Computed values

Al4LiNa11F24 (R-3, rhombohedral), (02-21) slab by r2SCAN meta-GGA (remark: perhaps lowered by a distortion) → specific surface energy 0.75 J/m²
Sn7Au6Si3P12 (R3, rhombohedral), temperature: 600, bands: hse06, carriers: holes, doping: 19 by perturbation theory (r2SCAN) → ε_inf specified in the AMSET settings 25.3